Y<sub>5</sub>Cu<sub>4</sub>Ga (P4/mmm, no. 123); HSE06; density of states within about 0.2 eV of the Fermi level 0.495 states/eV per atom
Mg<sub>8</sub>La, slab model of the (110) surface, parent-cubic {100} orientation, thickness of about 14 Å, with replacement of the outermost magnesium by calcium; HSE06; work function 3.14 eV
Ti<sub>2</sub>InN MAX phase, Ti-site Pt, site fraction 1/16; r2SCAN; substitution energy 2.43 eV
Ti3Ta2Al2C3 (R3m), Zn substituting for Al (next to 6 Al, 3 Ta and 3 Ti), 1 in 8; r2SCAN+SOC (remark: doubtful: it includes the strain energy of another functional's geometry); substitution energy 0.66 eV
Ru6Ge2Si (P-62m); r2SCAN; lattice constant a 7.096 Å; lattice constant c 2.787 Å; density 10.66 g/cm³; mean distance to the nearest neighbour 2.528 Å; mean distance from Ru to its 12 nearest neighbours 2.701 Å
HfV<sub>6</sub>P<sub>4</sub> (P-6m2, no. 187), neutral P monovacancy (9-fold site), 33-atom supercell, referenced to the pure elements; PBEsol; formation energy 4.15 eV
MgPb2S2Se (P3m1), (11-20) surface, 8.1 Å film; r2SCAN+rVV10; ionization potential 5.18 eV
SrCa<sub>2</sub>Cr<sub>3</sub>Ni<sub>3</sub>P<sub>6</sub> (F222, no. 22); MACE-MPA-0 (machine-learned potential); bulk modulus 63 GPa
Mg<sub>6</sub>Se<sub>4</sub>TeS (Cm, no. 8); SCAN+rVV10; volume 26.4 Å³ per atom
Sr<sub>4</sub>Ca<sub>3</sub> (I4/mmm, no. 139); r2SCAN; density of states within about 0.2 eV of the Fermi level 1.464 states/eV per atom
Zr4PtSi (P4/mcc); PET-MAD-S 1.6 (machine-learned potential); bulk modulus 116 GPa
Au<sub>2</sub>Zn<sub>2</sub>In (P4/mbm, no. 127); PBEsol; formation energy -0.16 eV per atom
Pd<sub>5</sub>Ni (C2/m, no. 12); r2SCAN+rVV10; net magnetic moment 0.46 μB per atom
LaYO<sub>2</sub>Te (I4mm, no. 107); LDA; volume 19.6 Å³ per atom
ordered In<sub>0.2</sub>Ga<sub>0.8</sub>As<sub>0.4</sub>Sb<sub>0.6</sub> (R3m, no. 160); PBEsol; elastic Debye temperature 260.1 K
PtAg2Cu3 (R3m), (11-20) surface, 5.4 Å film; r2SCAN; work function 4.44 eV
PtNi<sub>5</sub>Ga<sub>2</sub> (I4/mmm, no. 139), neutral Ni monovacancy (next to 4 Ga, 6 Ni and 2 Pt), 32 atoms per supercell; r2SCAN; density of states within about 0.4 eV of the Fermi level 0.699 states/eV per atom; spin polarisation near the Fermi level -49.75 %; net spin moment of the cell 7.362 μB; largest spin moment on one atom 0.548 μB
Sc<sub>8</sub>C<sub>3</sub>Se<sub>3</sub>O (R-3m, no. 166), C-site P, site fraction 1/6; LDA (remark: doubtful: it includes the strain energy of another functional's geometry); substitution energy -1.03 eV
RhZn2Ga (P63/mmc), neutral C interstitial, 32-atom cell; HSE06; density of states within about 0.4 eV of the Fermi level 0.218 states/eV per atom
plutonium(III) bromide (Cmcm, no. 63); rVV10; lattice constant a 4.073 Å; lattice constant b 12.79 Å; lattice constant c 9.215 Å; density 6.691 g/cm³; mean distance to the nearest neighbour 2.979 Å; mean spacing of the layers 6.398 Å [measured: density = 6.75 g/cm³ (298 K, X-ray)]
Sc2InAlC (P4/mmm), Cd substituting for In, 1 in 6; PBEsol; density of states within about 0.4 eV of the Fermi level 0.327 states/eV per atom
Pt3TiTeSe7 (Cm), sheet, 1 layer; r2SCAN+D3(BJ); calculated band gap 0.57 eV
Ba<sub>2</sub>Zn<sub>4</sub>AlSn<sub>3</sub> (P-4m2, no. 115); HSE06; calculated band gap 0.00 eV
Y<sub>2</sub>ZrIr<sub>3</sub> (P6<sub>3</sub>/mmc, no. 194), (10-10)-oriented surface, 14.6 Å slab; HSEsol (remark: doubtful: it includes the strain energy of another functional's geometry); surface energy 2.04 J/m²
Ta<sub>2</sub>Ru (Cmcm, no. 63), neutral Ta monovacancy (next to 4 Ru and 10 Ta), ruthenium-rich, 36 atoms/cell; r2SCAN; formation energy 2.11 eV
zinc-blende gallium mononitride (F-43m, no. 216); HSE06; median energy of the optical transitions 9.469 eV
HfTi2SnS8 (C2/m), Sb substituting for S (next to 1 Hf and 2 Ti), 1 in 32; r2SCAN; lattice constant a 12.58 Å; lattice constant b 7.096 Å; lattice constant c 7.547 Å; mean distance from the doped site to its 3 nearest neighbours 2.447 Å; change in volume per atom 6.190 %
ordered TiTa<sub>0.5</sub>Nb<sub>0.5</sub>Al<sub>5</sub>Hg (Pmm2, no. 25), far configuration; BLYP (remark: doubtful: it includes the strain energy of another functional's geometry); interaction energy of the pair (negative for attraction) -0.741 eV
(001) BaAgBiS3 surface (No. 11), 8.8 Å thick; HSE06; electron affinity 3.32 eV
cubic inverse perovskite Ca<sub>3</sub>GeO, Ca-site Na, site fraction 1/24; r2SCAN; lattice constant a 4.708 Å; change in volume per atom -0.521 %
GeSiC (P1); HISS (remark: doubtful); density of states within about 0.4 eV of the Fermi level 0.073 states/eV per atom
ordered TiIn<sub>0.5</sub>Ga<sub>0.5</sub> (P4/mmm, no. 123), Ti-site Hf, site fraction 1/16; v2-sregTM; density of states within about 0.4 eV of the Fermi level 0.728 states/eV per atom